| Crystal | Symmetry | Method | Result |
|---|---|---|---|
| Lu₂O₅Ti | Pnma, orthorhombic | DFT (r2SCAN) | electrons per atom (filled shells, O 2p) 4.9; band centre from the valence band top (filled shells, O 2p) -2.23 eV |
| Ba₂MoO₆Y | P2₁/c, monoclinic | r2SCAN+U | other spins edge below the valence band top 1.68 eV; other spins edge above the conduction band bottom 0.53 eV |
| BInNi₂Rh | P4/mmm, tetragonal | DFT (r2SCAN) | interband ε2 (3 eV) 6.9; interband ε2 (5 eV) 8.0 |
| AlHfPd | P-62m, hexagonal | DFT (r2SCAN) | states at Fermi level with spin-orbit coupling 0.26 per eV per atom |